With r2SCAN+D3(BJ), we obtain for Ga_Nb (site 3 of 3) in tetragonal BaNb7O9 (P4/mmm) (on 1 of 14 sublattice sites) a density of states within about 0.4 eV of the Fermi level of 0.230 states/eV per atom.
With DFT (r2SCAN), we obtain for Hf4Zr2CN5 (C2/m) a density of states within about 0.4 eV of the Fermi level of 0.258 states/eV per atom.
Calculations on In_Al in cubic Laves phase lanthanum dialuminide (on 1 of 16 sublattice sites) with r2SCAN+D3(BJ) yield a density of states within about 0.4 eV of the Fermi level of 0.547 states/eV per atom.
With N12, we obtain for tetragonal Na2MoWIn4F12 (I4/mmm) (remark: doubtful: a missing or small moment may come from starting with too little spin, or none) a density of states within about 0.4 eV of the Fermi level of 0.693 states/eV per atom and a largest spin moment on one atom of 0.001 μB.
With rVV10, we obtain for Fe substituting for Pd in Ta2PdS6 (C2/m) (1 in 5) a density of states within about 0.4 eV of the Fermi level of 0.180 states/eV per atom, a spin polarisation near the Fermi level of -28.08 %, a net spin moment of the cell of 2.088 μB and a largest spin moment on one atom of 2.049 μB.
Calculations on neutral Al_Sc (8-fold site) in tetragonal Sc3Cu2Al (P4/mmm) (24-atom host supercell) with hybrid DFT (HSE06) yield a density of states within about 0.4 eV of the Fermi level of 0.456 states/eV per atom.
Calculations on orthorhombic GeSi6C (Pmm2) with DFT (PBEsol) yield a density of states within about 0.4 eV of the Fermi level of 0.098 states/eV per atom.
Calculations on neutral Ti_Si (next to 1 Ni, 3 Si and 3 Ti) in rhombohedral Ti2CoNi2Si10 (R-3m) (45-atom host supercell) with DFT-LDA yield a density of states within about 0.4 eV of the Fermi level of 0.438 states/eV per atom, a net spin moment of the cell of 0.000 μB and a largest spin moment on one atom of 0.000 μB.
With HSEsol, we obtain for trigonal TaSn4S6Se4 (P3m1) a density of states within about 0.4 eV of the Fermi level of 0.142 states/eV per atom.
With BEEF-vdW, we obtain for orthorhombic Hf6Re2WPt3 (Cmmm) a density of states within about 0.4 eV of the Fermi level of 0.556 states/eV per atom and an energy of mixing from Hf2RePt and Hf2WPt in the P4/mmm structure of -1.693 meV/atom.
With r2SCAN+rVV10, we obtain for ZrIrSi (Pnma) a density of states within about 0.4 eV of the Fermi level of 0.498 states/eV per atom.
With DFT (r2SCAN), we obtain for neutral V_Ba in tetragonal Ba2TiRuO6 (I4/mmm) (30-atom host supercell) a density of states within about 0.4 eV of the Fermi level of 0.132 states/eV per atom, a spin polarisation near the Fermi level of -80.00 %, a net spin moment of the cell of 8 μB and a largest spin moment on one atom of 1.526 μB.
With WC, we obtain for Sn substituting for Ni in B20 NiSi (P213) (1 in 16) a density of states within about 0.4 eV of the Fermi level of 0.362 states/eV per atom.
Calculations on La_Y in cubic Ba2YMoO6 (Fm-3m) (on 1 of 4 sublattice sites) with DFT (r2SCAN) yield a density of states within about 0.4 eV of the Fermi level of 0.397 states/eV per atom.
With DFT (r2SCAN), we obtain for tetragonal La2AuSb4 (P-4m2) a density of states within about 0.4 eV of the Fermi level of 0.420 states/eV per atom.
With HSE12s, we obtain for a neutral Ti vacancy (next to 3 N) in Ti3GaCN (P-3m1) (48-atom cell) a density of states within about 0.4 eV of the Fermi level of 0.284 states/eV per atom.
With DFT-LDA, we obtain for Hf3VCN3 (Amm2) a density of states within about 0.4 eV of the Fermi level of 0.392 states/eV per atom, a spin polarisation near the Fermi level of 6.85 % and a largest spin moment on one atom of 0.723 μB.
Calculations on neutral V_Sc (site 1 of 2) in monoclinic Sc3SiSe2 (C2/c) (36-atom host supercell) with HSEsol yield a density of states within about 0.4 eV of the Fermi level of 0.184 states/eV per atom.
Calculations on Al_Fe in monoclinic FeCo2NiB4 (Pm) (on 1 of 4 sublattice sites) with BEEF-vdW yield a density of states within about 0.4 eV of the Fermi level of 0.426 states/eV per atom.
Calculations on Zn substituting for Au in BaAuCu (P-6m2) (1 in 8) with DFT-LDA (remark: doubtful) yield a density of states within about 0.4 eV of the Fermi level of 0.420 states/eV per atom.
Calculations on Au_Li in rhombohedral Li2BaMg2Si2 (R-3m) (on 1 of 14 sublattice sites) with r2SCAN+SOC yield a density of states within about 0.4 eV of the Fermi level of 0.132 states/eV per atom.
Calculations on neutral V_Be (12-fold site) in tetragonal Be12W (I4/mmm) (52-atom host supercell) with HISS+SOC yield a density of states within about 0.4 eV of the Fermi level of 0.110 states/eV per atom.
Calculations on Zr substituting for Ca in CaYAuSn (F-43m) (12.5% Zr) with hybrid DFT (HSE06) yield a density of states within about 0.4 eV of the Fermi level of 0.363 states/eV per atom.
Calculations on a neutral Ca vacancy in Ca2ScAg3 (P4/mmm) (24-atom cell) with DFT (r2SCAN) yield a density of states within about 0.4 eV of the Fermi level of 0.684 states/eV per atom.
With vdW-DF-C09, we obtain for Ta substituting for W (site 2 of 2) in W2TiMoSe8 (Cm) (1 in 4) a density of states within about 0.4 eV of the Fermi level of 0.491 states/eV per atom.
With DFT (r2SCAN), we obtain for Pb substituting for In in Mg9InSn2 (P4/mmm) (1 in 4) a density of states within about 0.4 eV of the Fermi level of 0.361 states/eV per atom.
Calculations on monoclinic HfWS2Te2 (Cm) with r2SCAN+D3(BJ) yield a density of states within about 0.4 eV of the Fermi level of 0.365 states/eV per atom.
With DFT (PBEsol), we obtain for monoclinic Ba3SrCa2Pd3Ag3 (C2) a density of states within about 0.4 eV of the Fermi level of 0.503 states/eV per atom, a shear modulus (Hill average) of 16.06 GPa, a Young's modulus (Hill average) of 41.88 GPa, a highest zone-centre vibration of the computed cell of 163.3 cm⁻¹, an energy of mixing from BaSrPdAg and BaCaPdAg in the Amm2 structure of 1.070 meV/atom and a Poisson's ratio (Hill average) of 0.304.
Calculations on a neutral N vacancy (next to 3 Hf and 3 Sc) in Sc2InHf2N5 (C2/m) (30-atom cell) with DFT (PBEsol) yield a density of states within about 0.4 eV of the Fermi level of 0.267 states/eV per atom.
Calculations on monoclinic ScNbFeSiGe (Cm) with HISS+SOC yield a density of states within about 0.4 eV of the Fermi level of 0.419 states/eV per atom.
With DFT (r2SCAN), we obtain for a neutral S vacancy (next to 1 Cr, 1 Mg and 2 Mn) in Mg2CrMn3S8 (R-3m) (28-atom cell) a density of states within about 0.4 eV of the Fermi level of 0.340 states/eV per atom, a spin polarisation near the Fermi level of 81.16 %, a net spin moment of the cell of 30 μB and a largest spin moment on one atom of 3.964 μB.
With DFT (r2SCAN), we obtain for Cu_Fe in cubic iron monoaluminide (FeAl) (Pm-3m) (on 1 of 16 sublattice sites) (remark: doubtful) a density of states within about 0.4 eV of the Fermi level of 0.838 states/eV per atom, a spin polarisation near the Fermi level of -44.83 %, a net spin moment of the cell of 11.68 μB and a largest spin moment on one atom of 2.634 μB.